DFT results

Compound, System, Theory, Remark, Distance from the attacked C to the double bond's other C [Å], Distance between the attacked C and the F of the molecule [angstrom], r(F_mol···H_transferred) [angstrom], Distance from the double bond's other C to the transferred H [Å]
hydrogenated amorphous carbon (a-C:H) with 36% H (modelled as C96H54), "reaction C=C + HF → C(F)-CH of one molecule with one C=C bond, at one 1.35 Å bond picked as typical, with the attacked C bonded to 3 C, and the double bond's other C to 1 H and 2 C at angles of 120° and 124° to the bond, with the molecule beside it, before it reacts", r²SCAN+rVV10, the glass is a bond-switching model, 1.35, 5.33, 0.95, 5.57